Computed values

According to MACE-MPA-0 (machine-learned potential), TiNbRu2 (Fm-3m, no. 225) has an arithmetic mean of the Voigt and Reuss shear moduli of 47.90 GPa, a Hill Young's modulus EH of 133.2 GPa, an elastic constant C11 of 254.5 GPa, an elastic constant C12 of 175.6 GPa, an elastic constant C44 of 54.50 GPa and a ν (Hill average) of 0.390. According to PBEsol+D3(BJ), Cu2HgSnSe4 (I-4) has an arithmetic mean of the Voigt and Reuss shear moduli of 16.69 GPa, a Hill Young's modulus EH of 46.06 GPa, an elastic constant C11 of 76.00 GPa, an elastic constant C12 of 58.77 GPa, an elastic constant C13 of 56.95 GPa and an elastic constant C33 of 77.72 GPa.